Computed values

Formula, Symmetry, System, Method, Remark, Result
monoclinic TiTa5Ru6, P2/m, under biaxial strain of -1% in the (010) plane, DFT-PBE, -, theoretical Eg 0.00 eV
NbW3CN3, Cm, +3% biaxial strain in the (001) plane, DFT-PBEsol, -, theoretical Eg 0.00 eV
SnCdTe2, R3m, -, HSE06@PBE, "doubtful: the step to a band edge, which was taken from another method's bands, may not hold here", theoretical Eg 0.35 eV
cubic ScGe2TaO6, Fm-3m, -, DFT-r2SCAN, -, formation enthalpy -2.12 eV atom⁻¹
orthorhombic VHf2TaO8, Cmm2, -, SevenNet-0 (machine-learned potential), -, bulk modulus B0 190 GPa
trigonal HfZrAlN3, P3m1, -, DFT-PBE, -, formation enthalpy -1.42 eV atom⁻¹
rhombohedral In3Ga4N2As5, R3m, -, DFT-r2SCAN, -, V/N 21.5 A^3/atom
trigonal Pd3In5Al, P3m1, -, DFT-PBEsol, -, ρ_calc 8.231 g/cm3; average nearest-neighbor distance 2.688 Å; mean bond length between the Pd site and its 8 nearest neighbours 2.720 Å
tetragonal InAlAsSb, P-4m2, -, MACE-MPA-0 (machine-learned potential), -, formation enthalpy -0.22 eV atom⁻¹
rhombohedral SrHgF3, R3c, -, DFT-r2SCAN, -, V/N 18.8 A^3/atom
CoCrCl6, -, 2D sheet, DFT-PBE, -, net magnetic moment μ 0.38 μB per atom
tetragonal MnPt5Ni6, P4/mmm, under biaxial strain of -1% in the (001) plane, DFT-r2SCAN, -, cell parameter a 2.690 Å; c-axis length 21.44 Å; ρ_calc 14.80 g/cm3; average nearest-neighbor distance 2.598 Å; d_min(Pt–first shell) 2.611 Å; first-shell Pt bond distance (max.) 2.690 Å